When a (11-20) slab of Ni3Cu (R-3m) (thickness t = 3.7 Å) is calculated with HSE06, the calculated electronic band gap is 0.00 eV.
We ran HSE06 on a (10-10) slab of InAl2C (P63/mmc) (thickness t = 8.1 Å) and found that its calculated electronic band gap is 0.00 eV.
When the (11-20) surface of Cd2Zn3Se5 (R3m) (4.1 Å film) is calculated with HSE06, the calculated electronic band gap is 3.09 eV.
We ran HISS on a (100) slab of Fe4CoPt3 (I4/mmm) (thickness t = 3.8 Å) and found that its calculated electronic band gap is 0.00 eV.